Computed values

According to r²SCAN+D3(BJ), C₁₀H₂F₂O₂S₂ in C2/c has a mean distance from the F site to its first shell of neighbours of 1.325 Å.
At the HSE06+BSE level, CaBi2TiO6 in R3 (at 8 GPa) shows a binding energy of the lowest direct exciton of 0.399 eV, an energy of the lowest bright exciton of 3.758 eV and a refractive index at 589 nm with excitons of 2.685.
According to M05-2X, Cd3Zn3Se5Te in P3m1 (-0.8% biaxial strain in the (0001) plane) has a computed smallest direct gap of 3.765 eV.
At the SCAN level, Sc₅HfN₆ in C2/m (-1.5% [100] uniaxial strain) shows a computed band gap of 0.00 eV.
According to r2SCAN, CoPdSi₂ in P4mm has a reflectance at 589 nm of 49.42 %, a refractive index at 589 nm of 3.169, an extinction coefficient at 589 nm of 2.771, a refractive index at 193 nm of 2.027 and an extinction coefficient at 193 nm of 2.267.
At the r2SCAN level, GdCuO₂ in R3̄m shows a volume of 16.0 Å³/atom.
According to r2SCAN, Cs2InH5 in P4/mmm (+2% uniaxial strain along [110]) has a hole mass (harmonic mean over directions) of 0.822 m_e, an energy relative to the unstrained cell of 0.307 meV/atom and a uniaxial stress, positive in tension of 0.282 GPa.
According to PBEsol+SOC, Fe₂AgGa₃ in P4/mmm (AFM, alternating (100) planes) has a density of states within about 0.4 eV of the Fermi level of 0.850 states/eV per atom, a largest spin moment on one atom of 0.482 μB, a largest orbital moment on one atom, in size of 0.040 μB and an energy relative to the ferromagnetic start of 5.86 meV per Fe atom.
At the r2SCAN level, CoSc₂O in R3̄m shows a density of 5.050 g/cm³, a mean distance to the nearest neighbour of 2.345 Å, a lattice constant a of 3.105 Å, a lattice constant c of 19.47 Å and a mean distance from the Co site to its 12 nearest neighbours of 2.845 Å.
At the r²SCAN+D3(BJ) level, phosphorus pentachloride in P4/nmm shows a hole mass (harmonic mean over directions) of 1.919 m_e.
According to HSE06, Sr₂Mg₅Si₃ in P4mm has a computed band gap of 0.00 eV.
At the rev-vdW-DF2 level, MgCu2F12 in P-4m2 shows a volume of 13.2 Å³/atom.